According to HSE06 hybrid DFT, AgThNSe (No. 129) has a mean atomic volume of 19.9 Å³/atom.